First-principles data

With DFT-HSE06, we obtain for Ag₅Si₂Te₇ (Cc) a calculated bandgap of 0.00 eV. With DFT-r2SCAN, we obtain for NbNi₆Sc (Pmm2) a real relative permittivity (n² − k²) at 633 nm of 0.80 and an imaginary part of the relative permittivity at 633 nm of 31. Calculations on CuRb₃Se₂ (R3̄c) with r2SCAN+rVV10 shifted to the HSE06 gap yield a long-wavelength refractive index of 1.88, an ε_inf of 3.54, a n(589 nm) of 1.97, a Δn (long-wavelength limit) of 0.169, a Δn(589 nm) of 0.204 and a constringence of 14. Calculations on AuRuZn₂ (P4/mmm) with DFT-r2SCAN yield a K0 of 176 GPa.